Simulation summary

formula, symmetry, system, theory, remark, result
nickel monoaluminide (NiAl), Pm-3m, off-center F on the Ni site, GGA-PBEsol, not checked against measurements, "defect formation energy relative to the lowest-energy F site at the Ni-rich limit where a native defect becomes spontaneous 0.00 eV; defect formation energy relative to the lowest-energy F site at the Al-rich limit where a native defect becomes spontaneous 0.00 eV; formation energy above that of the most favorable F site, for chemical potentials at the middle of their allowed range 0.00 eV"
AlMo3, Pm-3n, F interstitial defect (F_i), RPBE, not checked against measurements, "defect formation energy relative to the lowest-energy F site at the Mo-rich limit where a native defect becomes spontaneous 0.50 eV; defect formation energy relative to the lowest-energy F site at the Al-rich limit where a native defect becomes spontaneous 0.37 eV; formation energy above that of the most favorable F site, for chemical potentials at the middle of their allowed range 0.06 eV"